Simulation summary

| Formula | Space group | Case | Functional | Remark | Result |
|---|---|---|---|---|---|
| zinc blende AlN with Li on 8.33% of the cation sites and P on 8.33% of the cation sites | - | stress-free, one quasi-random Al40Li4P4N48 cell | DFT (r2SCAN) | not checked against measurements | total energy relative to the wurtzite structure -36.8 meV per formula unit |
| reaction Ru(Me-amd)2(CO)2* + H* → Ru(Me-amd)(CO)2* + HMe-amd* on Al/Ru-terminated RuAl(110) | - | HMe-amd: N,N'-dimethylacetamidine, Me-amd: N,N'-dimethylacetamidinate | rev-vdW-DF2 | this method puts whole depositions too far uphill | ΔrE for separately adsorbed species -0.32 eV |
| amorphous In-Zn oxide (In:Zn = 1:3) | - | O atom (bonded to 1 In and 3 Zn at 1.96 to 2.23 Å), defect-free, quenched sample 7 | LAK on r2SCAN geometries | such values missed their lab check; a learned potential made the glass | C_Q (e²qQ/h) of ¹⁷O -2.07 MHz |
| Si(OH)₃-Si(SiH₃)₂GeH₃ as a SiGe cluster model, Si-Si bond oxidized by CH3CO3H(aq) | - | stepwise oxidation mechanism, 3 additional explicit waters, etchant concentration 1 mol/L | ωB97M-V/SMD//B3LYP-D4 | this method missed its lab check; in ωB97M-V/SMD it lies below a neighboring minimum, so is no barrier from that side | Gibbs free energy change from the isolated reactants to the second transition state (hydrogen transfer) at 25 °C 48.5 kJ/mol |
| (100)-oriented Si₀.₅Ge₀.₅ in the 2×1 dimer reconstruction with one chemisorbed Cl at every dimer atom | - | surface Si atom (bonded to Si and 2 Ge, and to C of the adsorbate; 2.0 Å below the adsorbate-free surface's top heavy atom) beside reacted AlEt3 (split into C4H10AlCl (with Cl from the slab, with no bond to the surface) and C2H5 (on Si)), adsorbed at an areal density of 0.82/nm² | PBEsol ΔSCF on r2SCAN+rVV10 geometries | its lab check passed, but had no case like this; one random arrangement of the alloy; other products may be lower | binding energy Eb of the silicon 2p3/2 level with respect to the vacuum level of the surface without adsorbates (calibrated to one measured line) 105.36 eV; silicon 2p3/2 core-electron binding energy shift (ΔCEBE) from the same level in the substrate -0.01 eV |
| ferroelectric Pca2_1 Hf₀.₅Zr₀.₅O₂(001) film sandwiched between Ti-terminated TiN(111) electrodes under short-circuit conditions | - | 8 cation planes thick, ordered alloy, rock-salt TiN strained to fit the film, abrupt single-domain model, polarization counted from cubic fluorite, with 1/2 H added for each outermost cation at its top interface, polarized away from the top interface, planes counted from the interface that the polarization points away from | r2SCAN+rVV10 | not checked against measurements; the film became distorted at an interface | polar cation–anion offset (out of plane, cation plane no. 2) 0.25 Å; polar cation–anion offset (out of plane, cation plane no. 3) 0.26 Å; polar cation–anion offset (out of plane, cation plane no. 4) 0.26 Å; polar cation–anion offset (out of plane, cation plane no. 5) 0.26 Å; polar cation–anion offset (out of plane, cation plane no. 6) 0.26 Å; polar cation–anion offset (out of plane, cation plane no. 7) 0.17 Å |
| wurtzite ZnO co-doped with Li (16.7% of cation sites) and Sc (16.7% of cation sites) | - | stress-free, one Zn₃₂Li₈Sc₈O₄₈ SQS, most favourable unconstrained ferroelectric reversal path identified in a cell of 48 f.u. | HSE06 on r2SCAN+rVV10 geometries | - | calculated band-gap energy (at the transition state) 2.75 eV |
| surface reaction HCOOH(ads) → CHOH(ads) + O(ads) on Mo(110) precovered with 2.3 ethylcyclopentadienyl groups per nm² | - | 1.75 nm² surface supercell | rev-vdW-DF2 | not checked against measurements | ΔrE for separately adsorbed species -1.15 eV |
| zinc-blende GaAs | F-43m | O on As's site, net spin 0 μB at charge +1 and 1 μB at charge 0 | DD-r2SCAN | one charge is never the lowest (negative U); such values missed their lab check | E_rel (q = +1, from the q = 0 geometry) 0.45 eV; SHR in charge state +1, from the geometry of charge state 0 32; ħω_eff, charge state q = +1, along the +1/0 configuration coordinate 14 meV; E_rel (q = 0, from the q = +1 geometry) 0.32 eV; SHR in charge state 0, from the geometry of charge state +1 22; ħω_eff, charge state q = 0, along the +1/0 configuration coordinate 14 meV |
| amorphous ternary oxide containing gallium and zinc in a mole ratio of 5 to 1 | - | O atom (bonded to 2 Ga and 1 Zn; 3.34 Å from the defect) at interstitial H (charge -1; as H on metal; nearest metals Ga at 1.6 Å, Zn at 2.0 Å, Ga at 3.1 Å, Zn at 3.1 Å and Zn at 3.2 Å) | DFT (r2SCAN) | not checked against measurements; a learned potential made the glass; usually not the lowest form at this charge; includes a lasting rearrangement of the glass; without the cell's charged background, about 0.2 eV higher per unit of positive charge; with the core hole its sign may differ | O 1s XPS binding energy shift (initial-state approximation) referenced to the mean of all O sites in the defect-free film -0.15 eV; O 1s BE shift (initial state only, same atom, defective minus pristine) 0.09 eV |
| CH₃N(CH₃)CHCH₂* on Al-terminated Ni₂Al₃(101̄1) | - | - | rev-vdW-DF2 | - | minimum adsorbate–surface C–Al distance 2.04 Å; minimum adsorbate–surface N–Al distance 2.11 Å; d(C–C) in the adsorbate 1.54 Å; d_max(C-N) within the adsorbate 1.55 Å |
| cubic hafnium nitride | Fm3̄m | interstitial C diffusion, in its equilibrium configuration C kicks out a host N atom and occupies its site | r2SCAN + harmonic transition-state theory | not checked against measurements; most of the impurity would be trapped at vacancies, so a measured diffusivity would be lower; reaching this path from the most stable site may cost more | base-10 logarithm of the diffusivity D (m²/s) at 100 °C -40.4; base-10 logarithm of the diffusivity D (m²/s) at 400 °C -25.5; base-10 logarithm of the diffusivity D (m²/s) at 800 °C -18.6; Arrhenius activation energy Ea of diffusion at 400 °C 2.46 eV; log10 of the diffusion pre-exponential factor D0 (m²/s) at 400 °C -7.1 |
| gaseous FeF(CO)3 | - | name: tricarbonylfluoroiron | G0W0@ωB97X-D3(BJ)//ωB97X-D3(BJ) | not checked against measurements; a ground state's spin is unsure | binding energy of occupied level 1, counted from the highest, with levels of like energy grouped 7.8 eV; binding energy of occupied level 2, counted from the highest, with levels of like energy grouped 9.4 eV; binding energy of occupied level 3, counted from the highest, with levels of like energy grouped 9.7 eV; binding energy of occupied level 4, counted from the highest, with levels of like energy grouped 10.1 eV; binding energy of occupied level 5, counted from the highest, with levels of like energy grouped 12.2 eV; binding energy of occupied level 6, counted from the highest, with levels of like energy grouped 12.8 eV |
| F- and NH-bearing amorphous Si₃N₄, restructured, with 5.2 N/nm² swapped for 3 F apiece | - | reaction N(surface) + 3 HF(g) → 3 F(surface) + NH3(g), surface unit cell of 1.16 nm² | RPBE//r2SCAN+rVV10 | not checked against measurements; a rebuilt layer, which a real surface needn't reach; its edge-sharing tetrahedra may be unusually reactive; one patch of a glass that a learned potential made | integral reaction energy at this coverage, averaged from zero coverage -3.08 eV; coverage-averaged reaction energy, 3.4 nm⁻² → this coverage -2.81 eV |
| amorphous ternary oxide containing indium and gallium in a mole ratio of 1 to 1 | - | O atom (bonded to 3 Ga; 3.12 Å from the defect) at an O vacancy (charge 0; the missing O was bonded to 1 In and 2 Ga; nearest metals Ga at 1.5 Å, In at 1.6 Å, Ga at 2.6 Å, Ga at 3.3 Å and In at 3.4 Å) | DFT (r2SCAN) | such values missed their lab check; a learned potential made the glass | C_Q (e²qQ/h) of ¹⁷O 4.64 MHz; quadrupolar asymmetry parameter ηQ 0.51 |
| gaseous BFI2 | - | name: fluorodiiodoborane | binary-encounter-Bethe (BEB) theory on G0W0 levels//ωB97X-D3(BJ) | not checked against measurements | total electron impact ionisation cross-section at 70 eV 13.0 Å²; total electron impact ionisation cross-section at 100 eV 12.2 Å²; total electron impact ionisation cross-section at 200 eV 9.19 Å²; total electron impact ionisation cross-section at 500 eV 5.22 Å²; total electron impact ionisation cross-section at 1000 eV 3.13 Å² |
| cubic indium oxide | - | H–O complex (Hᵢ–Oᵢ), overall spin moment 1 μB when the defect charge is 0, 0 μB when it is -1 | DFT (r2SCAN) | one charge is never the lowest (negative U) | configuration-coordinate difference ΔQ between the q = 0 and q = -1 equilibrium geometries 3.48 amu^½ Å; maximum atomic displacement between charge states 0 and -1 0.18 Å |
| hexagonal aluminum nitride | P6₃mc | N_i at a pure-edge threading dislocation with b = 1/3⟨11-20⟩, Burgers vector 1/3⟨11-20⟩, line along [0001], glide plane (1-100), core structure: 4 ring, one defect per 10.0 Å of line | HSE06 on r2SCAN geometries | not checked against measurements | bulk defect level (+2/+1) above Ev 0.40 eV; bulk defect level (+1/0) above Ev 2.19 eV; bulk defect level (0/-1) above Ev 2.71 eV; bulk defect level (-1/-3) above Ev 4.99 eV |
| gas-phase reaction B(CH₃)₃ + CH₃OH → B(CH₃)₂(OCH₃) + CH₄ | - | - | transition-state theory with Eckart tunneling on ωB97M-V//ωB97X-D3(BJ) | this method missed its lab check on rates | log10 k_HPL at 100 °C (k in cm³/molecule/s) -25.9; log10 k_HPL at 200 °C (k in cm³/molecule/s) -23.6; log10 k_HPL at 300 °C (k in cm³/molecule/s) -22.0; log10 k_HPL at 400 °C (k in cm³/molecule/s) -20.8 |
| MFM capacitor at V = 0 (film: Pca21 ZrO₂ (111), both electrodes: Co (0001)) | - | 6-cation-layer monodomain film, sharp interfaces, hcp Co electrodes strained to the film lattice, P referenced to cubic fluorite | PBEsol with a finer k-mesh on r2SCAN+rVV10 geometries | the same calculation in HSE06 missed its lab check; an electrode reconstructed | conduction-band offset from the electrode Fermi level (P away from the interface) 1.21 eV; Schottky barrier for electrons ΦBn (P toward the contact) 1.24 eV; EF − EV at the interface that the polarisation points away from 2.59 eV; p-type Schottky barrier with polarisation pointing towards the interface 2.57 eV |
| rhombohedral barium titanate | R3m | P replacing O | DFT (r2SCAN) | - | minimum P–O interatomic distance in charge state +7 1.52 Å; off-center displacement of P (charge state +7) 1.09 Å; minimum P–O interatomic distance in charge state +5 1.54 Å; off-center displacement of P (charge state +5) 1.55 Å; minimum P–O interatomic distance in charge state +3 1.63 Å; off-center displacement of P (charge state +3) 1.14 Å |
| GaAlSb2 | P-4m2 | Zr on Al's site, an ordered alloy | DD-RSH-CAM | spin-orbit coupling matters here, and is left out; less sure for a partly filled d or f shell; this method missed its lab check | (0/+) defect level above the top of the valence band 0.61 eV; (0/+) defect level below the bottom of the conduction band 0.55 eV |
| ordinary Si–Si bond carrying an added Cl atom near the SiO₂/Si(001) interface, with the SiO₂ nitrided | - | 1.2 Å from interface 1 on the Si side | DFT (r2SCAN) | one site in one model; the same calculation in HSE06 missed its lab check | thermodynamic charge-state transition energy (+1/-1) from the top of the silicon valence band 0.23 eV |
| reaction Ir(C2H4)2(Cp)* → Ir(cyclo[CCHCHCHCH])(C2H4)2* + H* on Ir(111) | - | - | harmonic transition-state theory on rev-vdW-DF2 | this method missed its lab check on barriers; an adsorbate's ring lies on the surface, and has nearly left its metal; the barrier may be too low, as DFT didn't follow the whole path; no saddle, as the path falls straight to the products | log10 kb (s⁻¹ per site, unit coverages) at 300 °C -11.8 |